compound  case  theory  remark  binding energy of the Mo 3d5/2 photoemission line (zero at the Fermi level, calibrated using one measured line) [eV]  molybdenum 3d5/2 core-electron binding energy shift (ΔCEBE) from the same level in the substrate [eV]  initial-state contribution to the Mo 3d5/2 core-level shift relative to the substrate peak [eV]  Mo 3d5/2 XPS shift due to final-state effects, measured from the substrate's own peak [eV]
pristine molybdenum (110) substrate  surface Mo atom (bonded to 10 Mo, and to O and Si of the adsorbate; 0.2 Å above the adsorbate-free surface's top heavy atom) beside reacted Si(nPr)(OMe)3 (split into C5H13O2Si (on Mo) and CH3O (on Mo)), surface coverage 0.65 nm⁻²  r2SCAN ΔSCF on r2SCAN+rVV10 geometries  its lab check passed, but had no case like this; other products may be lower  227.84  -0.05  0.10  -0.15